Calculated properties

Q: What does BLYP give for Ta3OsRu2Fe3Zn3 (No. 44) (remark: doubtful: it includes the strain energy of another functional's geometry)?
A: The formation energy is -0.13 eV/atom.

Task: estimate the HISS result for Nb4Ru3Al (No. 123).
Answer: volume 16.0 Å³/atom